DFT results

crystal	space group	system	functional	theoretical energy gap between occupied and unoccupied states [eV]
Cd3Hg5Se8	Pm, #6	cadmium-site indium (In_Cd) (site 1 of 3), 1-in-6 replacement	hybrid DFT (HSE06)	0.000